Cd4FeOSe4 [I-4], (100) surface, 13.6 Å film by HSE (remark: doubtful) → calculated E_gap 0.90 eV
LaPd2GeSb [P4/nmm], (110) surface, 8.9 Å film by HSE12 → calculated E_gap 0.00 eV